GGA-PBEsol predicts that a (101̄0)-oriented surface of CaCuSn (space group P6̄2m) (19.1 Å thick) has a specific surface energy of 1.00 J/m^2.
r2SCAN+SOC gives the (10-10) surface of CaIrSn (space group P-62m) (12.4 Å film) a specific surface energy of 1.16 J/m^2.
LDA predicts that a (001)-oriented surface of YCu₄ (space group I4/mmm) (8.9 Å thick) (remark: doubtful: it includes the strain energy of another functional's geometry) has a specific surface energy of 1.42 J/m^2.
LDA gives a (010)-oriented surface of ScNiGe (space group Pnma) (8.1 Å thick) (remark: doubtful: it includes the strain energy of another functional's geometry) a specific surface energy of 2.05 J/m^2.
PET-MAD-S 1.6 (machine-learned potential) gives the (110) surface of tetragonal GeP (space group I4mm) (5.0 Å film) a specific surface energy of 0.41 J/m^2.
r2SCAN+SOC gives a (101̄1)-oriented surface of Ir₄Rh (space group R3̄m) (7.0 Å thick) (remark: doubtful: it includes the strain energy of another functional's geometry) a specific surface energy of 2.97 J/m^2.
PET-OMat-S (machine-learned potential) predicts that a (101̄0)-oriented surface of Sc₃AgAl₃Ge₂ (space group P6̄2m) (17.5 Å thick) has a specific surface energy of 1.09 J/m^2.
PET-MAD-S 1.6 (machine-learned potential) gives a (101)-oriented surface of Y₅Sn₃ (space group I4/mcm) (8.1 Å thick) a specific surface energy of 1.01 J/m^2.
MACE-MPA-0 (machine-learned potential) gives a (110)-oriented surface of CrNi₅ (space group P4/mmm) (6.9 Å thick) a specific surface energy of 2.85 J/m^2.
GGA-PBEsol predicts that a (100)-oriented surface of LaCoIrGe₂ (space group I4̄m2) (4.1 Å thick) has a specific surface energy of 1.48 J/m^2.
PET-OMAD-S (machine-learned potential) gives the (100) surface of CaPtAuAl2 (space group P4/nmm) (8.6 Å film) a specific surface energy of 1.06 J/m^2.
PET-OMAD-S (machine-learned potential) predicts that a (100)-oriented surface of ScRu₄Sn₆ (space group I4̄2m) (10.2 Å thick) has a specific surface energy of 1.69 J/m^2.
r²SCAN predicts that a (100)-oriented surface of In₂SeS (space group P2/m) (13.9 Å thick) (remark: doubtful: it includes the strain energy of another functional's geometry) has a specific surface energy of 0.76 J/m^2.
GGA-PBEsol predicts that a (100)-oriented surface of Pt₆Ag₅ (space group C2/m) (7.4 Å thick) has a specific surface energy of 1.93 J/m^2.
HSE06 predicts that a (101̄0)-oriented surface of Zr₃PtPd₂Al₃ (space group P6̄2m) (11.9 Å thick) (remark: doubtful: it includes the strain energy of another functional's geometry) has a specific surface energy of 1.98 J/m^2.
r²SCAN gives a (100)-oriented surface of CsRbPdS₂ (space group Imm2) (11.0 Å thick) a specific surface energy of 0.69 J/m^2.
HSE12s predicts that a (100)-oriented surface of BaGa₂Ge₂ (space group I4/mmm) (17.8 Å thick) (remark: doubtful: it includes the strain energy of another functional's geometry) has a specific surface energy of 0.49 J/m^2.
vdW-DF2 gives a (001)-oriented surface of SrMnZrN₃ (space group P2₁/m) (14.6 Å thick) (remark: doubtful: it includes the strain energy of another functional's geometry) a specific surface energy of 1.32 J/m^2.
MS1 gives a (001)-oriented surface of MoRu₆ (space group C2/m) (11.9 Å thick) (remark: doubtful: it includes the strain energy of another functional's geometry) a specific surface energy of 3.20 J/m^2.
LDA gives the (100) surface of AlSnS2 (space group I4/mcm) (3.9 Å film) a specific surface energy of 0.38 J/m^2.
r²SCAN predicts that a (101̄0)-oriented surface of ScPd₂Ga (space group P6₃/mmc) (3.7 Å thick) has a specific surface energy of 1.80 J/m^2.
r²SCAN gives the (100) surface of LaPtBN (space group P4/nmm) (9.5 Å film) a specific surface energy of 1.68 J/m^2.
LDA predicts that the (100) surface of Y4SiAs2Se (space group I-4m2) (8.6 Å film) (remark: doubtful: it includes the strain energy of another functional's geometry) has a specific surface energy of 0.92 J/m^2.
HSE06 predicts that the (101) surface of NiAlNO (space group P4/nmm) (6.3 Å film) (remark: doubtful: it includes the strain energy of another functional's geometry) has a specific surface energy of 0.82 J/m^2.
SOGGA gives a (112̄0)-oriented surface of CuGePS (space group R3m) (3.7 Å thick) (remark: doubtful: it includes the strain energy of another functional's geometry) a specific surface energy of 0.57 J/m^2.
GGA-PBEsol predicts that the (010) surface of Mg2Cd2STe3 (space group Cm) (6.7 Å film) has a specific surface energy of 0.36 J/m^2.
PET-OMAD-S (machine-learned potential) gives a (100)-oriented surface of TiNb₃Ga₂ (space group Cmmm) (10.7 Å thick) a specific surface energy of 2.10 J/m^2.
PET-MAD-S 1.6 (machine-learned potential) gives the (100) surface of Hf2TaNbGe2 (space group Immm) (7.6 Å film) a specific surface energy of 2.40 J/m^2.
r2SCAN+SOC predicts that a (010)-oriented surface of TlCuTiTe₃ (space group P2₁/m) (3.9 Å thick) (remark: doubtful: it includes the strain energy of another functional's geometry) has a specific surface energy of 0.20 J/m^2.
r2SCAN+rVV10 predicts that a (112̄0)-oriented surface of SrVZnF₆ (space group P312) (8.1 Å thick) (remark: doubtful: it includes the strain energy of another functional's geometry) has a specific surface energy of 0.80 J/m^2.
SevenNet-l3i5 (machine-learned potential) gives the (11-20) surface of NaRhS2 (space group P-3m1) (10.8 Å film) a specific surface energy of 0.71 J/m^2.
MACE-MPA-0 (machine-learned potential) gives a (112̄0)-oriented surface of HfZrCS (space group R3m) (5.0 Å thick) a specific surface energy of 1.99 J/m^2.